First-principles data

When Fe2MoO6 (Cc) is calculated with LDA+U, by the generalised Bloch theorem, the gain of a spin spiral over the lowest collinear order, by the generalised Bloch theorem is 8.1 meV per magnetic atom and the period of the spin spiral, by the generalised Bloch theorem is 14 Å. We ran LDA, by the generalised Bloch theorem on Mn2CoGe (I-4m2, #119) and found that its gain of a spin spiral over the lowest collinear order, by the generalised Bloch theorem is 4.2 meV per magnetic atom and its period of the spin spiral, by the generalised Bloch theorem is 18 Å.